Calculated properties

| Formula | Space group | System | Method | Result |
|---|---|---|---|---|
| trigonal Mn₆CN₂ | P-31m, no. 162 | - | optPBE-vdW | net magnetization 1.2 μ_B/atom |
| CaP3 | - | (110) film, about 11 Å thick, with As for the outermost P | rMS-RPBEl | WF 3.9 eV |
| Sr2TcO4 | I4/mmm | (001) surface, 12.8 Å film | DFT (LDA) | electronic density of states near the Fermi level (within about 0.2 eV) 0.339 states/eV per atom |
| tetragonal CaCu₂Zn₂ | I4/mmm, no. 139 | (1 0 0)-oriented surface, film thickness 6.2 Å | HSEsol | WF 3.6 eV |